{"formula": "BiSb2Te3", "sg": "P-3m1", "xc": "HSE06", "theoretical band gap [eV]": 0.00}
{"formula": "AuIn", "sg": "No. 194", "xc": "HSE06", "theoretical band gap [eV]": 0.00, "measured": "AuIn (phase not stated): band gap 0 eV (a metal, no gap)"}
{"formula": "C5H4ClN3O2", "sg": "No. 62", "xc": "HSE06", "theoretical band gap [eV]": 3.39}
{"formula": "CeCm4N5", "sg": "No. 166", "xc": "r2SCAN", "theoretical band gap [eV]": 0.00}